Q: What does PBEsol Born charges give for the cell's unreacted Si-H bonds (6, held in place) around the step Si-H* + SiMe3Cl → Si-SiMe3* + HCl on dimerized Si(100) slab (2×1 reconstruction, one terminal H per dimer atom) (cell covering 1.2 square nanometres) (remark: not checked against measurements; the product may have lower forms; rough, from few k-points)?
A: The post-reaction IR intensity summed over their stretching modes, with the field perpendicular to the surface is 68 km/mol.

Q: What does PBEsol Born charges give for the cell's unreacted O-H bonds (4, held in place) around the step O-H* + SiMe3Cl → O-SiMe2Cl* + CH4 on a-SiO₂ terminated by OH at an areal density of 4.1 nm⁻² (cell covering 1.5 square nanometres) (remark: not checked against measurements; one small patch, and a learned potential made the glass; rough, from few k-points)?
A: The summed IR stretch intensity (before the step, E ⊥ surface) is 34 km/mol.

Task: estimate the PBEsol Born charges result for the cell's unreacted N-H bonds (23, held in place) around the step N-H* + SiH2I2 → N-SiH2I* + HI on β-Si3N4(0001) with 6.0 NH2 and 6.0 NH per nm² (1.5 nm² cell) (remark: not checked against measurements; rough, from few k-points).
Answer: summed IR stretch intensity (before the step, E ⊥ surface) 222 km/mol